Simulation summary

When the bound vacancy–boron pair in zirconium [P6_3/mmc] (vacancies in thermal equilibrium, B2H6 and H2 partial pressures of 1 bar each, neglecting compound formation) is calculated with RPBE on rescaled r2SCAN geometries (remark: not checked against measurements; a site further from the vacancy may bind it more), the common logarithm of the equilibrium B-to-host atom ratio in solid solution at 100 °C is -13.4 and the common logarithm of the equilibrium B-to-host atom ratio in solid solution at 400 °C is -4.8.
We ran RPBE on rescaled r2SCAN geometries on boron at an interstitial site in zirconium disilicide [Cmcm] (B_Si plus the kicked-out Si atom, p_B2H6 = p_H2 = 1 bar, competing compounds not considered) (remark: not checked against measurements) and found that its common logarithm of the equilibrium B-to-host atom ratio in solid solution at 100 °C is -26.1, its common logarithm of the equilibrium B-to-host atom ratio in solid solution at 400 °C is -12.3 and its common logarithm of the equilibrium B-to-host atom ratio in solid solution at 800 °C is -5.7.